Computed values

ordered Hf₀.₅Zr₀.₅O₂ (P1̄), phosphorus-on-oxygen substitution, an ordered alloy, on the 2i site with 1 Hf + 2 Zr + 1 O neighbours at a mean 2.20 Å
functional: DD-RSH-CAM
remark: this method missed its lab check
highest stable charge: 7 e